First-principles data

At the optB88-vdW//rev-vdW-DF2 level, the reaction HI* → H* + I* on Mo(110) precovered with 2.3 (Cp) per nm² (cell cross-section 1.75 nm^2) (remark: the same calculation in rev-vdW-DF2 missed its lab check on clean surfaces' barriers; the clean surface was searched harder than the layer; the saddle is mainly another motion than the bond's breaking; the clean surface's cell may differ in width; the clean surface's value is doubtful) shows a transition-state energy relative to that on the clean surface, both referenced to the gas phase of 0.00 eV.
At the r2SCAN+rVV10 level, the reaction P-O + CH3OH → P-OCH3 + H-O of one molecule with one P-O bond in phosphorus-doped oxide (PSG) with 1 P per 8 Si (Si32P4O74 cell) (1.58 Å P–O bond, the one site taken for a low TS, attacked P neighbours 4 O, leaving O neighbours 1 P and 1 Si, 137° to the bond, TS configuration) (remark: the glass is a bond-switching model; other bonds change too; the highest of 2 saddles; the H passes by way of another atom; a higher saddle may lie on the way) shows a leaving-group distance d(P–O_lg) at the attacked P of 2.24 angstrom, a distance between the attacked P and the O of the molecule of 1.58 angstrom, a distance between the O of the molecule and the transferred H of 3.22 angstrom and a distance between the leaving O and the transferred H of 1.71 angstrom.
At the r2SCAN+rVV10 level, ferroelectric orthorhombic (Pca2_1) Hf0.5Zr0.5O2(111) sandwiched between short-circuited Pt(111) electrodes (6 cation planes thick, ordered alloy, fcc Pt strained to fit the film, abrupt single-domain model, polarization counted from cubic fluorite, with 1/2 O removed for each outermost cation at its top interface, polarized toward the top interface) (remark: not checked against measurements) shows a mean bulk cation–anion polar displacement along the out-of-plane direction of 0.17 angstrom.
According to r2SCAN+rVV10 on rescaled r2SCAN geometries, the oxygen interstitial (O_i) in titanium tantalum nitride (TiTaN2) (space group I41/amd) (most stable site, O next to 2 Ti and 2 Ta and 4 N, O taken from H2O with release of H2) (remark: not checked against measurements; the real crystal is probably full of vacancies, unlike this ideal one) has a solution energy without ZPE correction of 3.18 eV and a ZPE-corrected solution energy (ZPE from r2SCAN) of 3.00 eV.